First-principles data

Zr2TiCu [P4/mmm], (110) surface, 4.3 Å film
functional: r2SCAN+D3(BJ)-ATM
surface energy: 1.78 J/m2

ZnPd<sub>2</sub>Ta [#123]
functional: PBEsol
formation energy: -0.47 eV/atom

SnAg<sub>2</sub>Au [#123]
functional: vdW-DF-cx
density of states within about 0.4 eV of the Fermi level: 0.304 states/eV per atom

Al<sub>7</sub>GaN<sub>8</sub> [#42], neutral N-site vacancy (V<sub>N</sub>) (site 2 of 5), 64-atom cell, μ<sub>i</sub> = μ<sub>i</sub>(pure element)
functional: HSE06
formation energy: 4.76 eV

Pd2Bi [Cmc21]
functional: HSE03
calculated band gap: 0.00 eV
measured: Pd2Bi (phase not stated): band gap = 0 eV (a metal, no gap)

Ga<sub>5</sub>Co<sub>6</sub>Ge [#65], neutral Co-site vacancy (V<sub>Co</sub>) (next to 6 Co, 7 Ga and 1 Ge), 36-atom cell, μ<sub>i</sub> = μ<sub>i</sub>(pure element)
functional: r2SCAN
formation energy: 0.10 eV

SrPtO3 [R-3]
functional: HSE06
calculated smallest direct gap: 3.145 eV

CoFe<sub>2</sub> [#164]
functional: r2SCAN
density of states within about 0.4 eV of the Fermi level: 0.439 states/eV per atom
spin polarisation near the Fermi level: -41.52 %
largest spin moment on one atom: 2.850 μB

VW2 [I4/mmm], (001) surface, 18.5 Å film
functional: LDA
work function: 3.86 eV

Hf2Nb2C3 [P-1], neutral Hf interstitial, 35-atom cell
functional: r2SCAN+SOC
density of states within about 0.4 eV of the Fermi level: 0.322 states/eV per atom

CoFe<sub>2</sub>Mn [#187], (11-20) surface plane, 6.1 Å slab
functional: SevenNet-l3i5 (machine-learned potential)
surface energy: 3.09 J/m2

AuPdO<sub>2</sub> [#194], Au-site Ga (Ga<sub>Au</sub>), 1-in-8 replacement
functional: PET-OMat-S (machine-learned potential)
substitution energy: -1.19 eV